Calculated properties

Formula  Symmetry  Method  Crystal density [g/cm^3]  Formation energy ΔE_cp relative to the most competing phases [meV/atom]  E_coh [eV atom⁻¹]  N(E_F) [per eV per atom]
Zr4O  P63/mmc  r²SCAN  6.60  77  6.26  0.66